DFT results

Crystal	Case	Method	Remark	Result
free-standing Hf0.5Zr0.5O2 slab (parent phase: monoclinic P21/c, orientation: (100), cation layers: 7)	alternating Hf and Zr planes, bare surfaces	r2SCAN+rVV10	not checked against measurements	mean cation Bader charge in cation layer 7 (counted from the face with the higher vacuum level) 2.58 e
free-standing ZrO2 slab (parent phase: monoclinic P21/c, orientation: (-111), cation layers: 8)	H2O uptake: 4 per 44 Å² per face	r2SCAN+rVV10	not checked against measurements; some molecules are loosely bound and turn easily; sensitive to the arrangement of H	mean cation Bader charge in cation layer 7 (counted from the face with the higher vacuum level) 2.68 e; mean cation Bader charge in cation layer 8 (counted from the face with the higher vacuum level) 2.68 e
unsupported 8-cation-layer (011) slab cleaved from ferroelectric o-HfO2 (Pca21)	polar c axis, +1.5% in-plane biaxial strain, unpassivated	r2SCAN+rVV10	not checked against measurements; it may have no barrier to the lower form; only metastable	mean cation Bader charge in cation layer 7 (counted from the polarization's positive face) 2.64 e; mean cation Bader charge in cation layer 8 (counted from the polarization's positive face) 2.60 e